Computed values

HSE06 gives oxygen replacing carbon in Mn<sub>3</sub>GeC (I4/mcm) (site fraction 1/8) (remark: doubtful: the result may owe much to the strain of another method's geometry) an average DOS within approximately ±0.4 eV of the Fermi level of 0.301 states/eV per atom, a spin polarisation in the vicinity of the Fermi level of -8.91 %, a cell spin magnetic moment of 64.07 μB and a max. atomic spin moment m<sub>s</sub> of 3.300 μB.
r2SCAN+SOC predicts that Ca substituting for Mg (site 1 of 2) in Mg3HfZr12 (P4/mmm) (1 in 6) has an average DOS within approximately ±0.4 eV of the Fermi level of 1.115 states/eV per atom.
LDA gives Sc3PtAu2In3 (P31m) an average DOS within approximately ±0.4 eV of the Fermi level of 0.496 states/eV per atom.
r2SCAN+SOC gives Hf substituting for Y in YCo2AlC (Cmcm) (1 in 6) an average DOS within approximately ±0.4 eV of the Fermi level of 0.545 states/eV per atom.
PBEsol gives lithium replacing germanium in FeGe<sub>2</sub> (iron digermanide) (I4/mcm) (site fraction 1/16) an average DOS within approximately ±0.4 eV of the Fermi level of 0.527 states/eV per atom, a spin polarisation in the vicinity of the Fermi level of -25.87 %, a cell spin magnetic moment of 9.177 μB and a max. atomic spin moment m<sub>s</sub> of 1.330 μB.
MS0 predicts that U4Ir4GaSn (P4/m) has an average DOS within approximately ±0.4 eV of the Fermi level of 2.056 states/eV per atom, a spin polarisation in the vicinity of the Fermi level of 27.12 % and a max. atomic spin moment m<sub>s</sub> of 0.503 μB.
r2SCAN gives titanium replacing iron in FeSn<sub>2</sub> (iron distannide) (I4/mcm) (12.5% Ti-doped) (remark: not the ground state) an average DOS within approximately ±0.4 eV of the Fermi level of 0.537 states/eV per atom, a spin polarisation in the vicinity of the Fermi level of -20.37 %, a cell spin magnetic moment of 14.5 μB and a max. atomic spin moment m<sub>s</sub> of 2.621 μB.
HSE06 gives a neutral native carbon interstitial in HfWRuC (P-6m2) (32-atom host supercell) an average DOS within approximately ±0.4 eV of the Fermi level of 0.387 states/eV per atom.